DFT results

compound	symmetry	functional	CIE 1976 lightness	colour parameter a*	CIE 1976 b* coordinate	C* (CIELAB color)
Zr-Ti-Fe compound ZrTi2Fe3	P4/mmm, tetragonal	r²SCAN	76	1	1	2
Y6Au5Sn	Cmmm	r²SCAN	73	-1	4	4
copper bismuth phosphide Cu4BiP10	R3m, rhombohedral	r²SCAN	68	2	-3	3
Cu2Ni5SiB2	P4/mbm, tetragonal	r²SCAN	80	2	9	9
Ca-Al compound CaAl2	P63/mmc, hexagonal	r²SCAN	82	3	3	4
Y-Ir-In-Ga compound Y2Ir5InGa2	P4/mbm, tetragonal	r²SCAN	79	-2	7	8
Zn-Al compound Zn5Al4	I4/mmm, tetragonal	r²SCAN	89	0.00	-8	8
Mg-Ag-Ga compound Mg3Ag7Ga2	I4/mmm, tetragonal	r²SCAN	83	2	-1	2
BaNiSi3	I4mm	r²SCAN	75	-2	-3	4
mercury tin selenide HgSn4Se8	R-3m, rhombohedral	r2SCAN+rVV10	61	-1	-6	6
Ca-Mg-Rh compound Ca5Mg4Rh4	I4/m, tetragonal	r²SCAN	80	1	1	2
La-Ru-In compound La3RuIn	P63/mmc, hexagonal	r²SCAN	76	6	2	6
Sc-Zr compound Sc3Zr2	C2/c, monoclinic	r²SCAN	80	0.00	-1	1
La2Pd3Al5	Ibam	r²SCAN	75	3	0.00	3
Ag-Au-Sn compound Ag2AuSn	I-4m2, tetragonal	r²SCAN	85	2	-1	2
Ti4FeCo5	P4/mmm	r²SCAN	77	3	-2	3
ordered Hf0.5Ti0.5Zn	P4/mmm, tetragonal	r²SCAN	76	2	1	2
La6Si2AsI3	C2/m, monoclinic	r2SCAN+rVV10	58	1	-9	9
Ti5Sn2N3	R-3m	r²SCAN	80	-3	6	7
Rh-Zr-Ga compound Rh2ZrGa	Fm-3m, cubic	r²SCAN	70	11	-5	12
zirconium titanium zinc carbide Zr2TiZnC	P4/mmm, tetragonal	r²SCAN	75	-1	-2	2
Ti-Pt-Al compound Ti2PtAl	F-43m, cubic	r²SCAN	79	-2	-4	5
calcium copper phosphide CaCu4P3	P4/mmm, tetragonal	r²SCAN	65	1	-8	8
barium nickel germanide BaNi2Ge	Pmmn, orthorhombic	r²SCAN	76	2	6	6
Y6AsTe3Se2	C2/m, monoclinic	r2SCAN+rVV10	59	13	14	19
V-Co-Al compound VCoAl2	P4/mmm, tetragonal	r²SCAN	76	3	5	6
TmS	Fm-3m	r²SCAN	92	-4	23	24
CaSr4B3N6	Im-3m, cubic	r²SCAN	35	-7	-6	10
CaLa4Al2	R-3m	r²SCAN	82	0.00	0.00	0.00
terbium nickel silicide TbNiSi2	Cmcm, orthorhombic	r²SCAN	75	0.00	3	3
sodium palladium chloride Na2PdCl5	Cmcm, orthorhombic	r2SCAN+rVV10	60	2	19	20
Sn4AsTe7	P-3m1, trigonal	r2SCAN+rVV10	81	2	1	2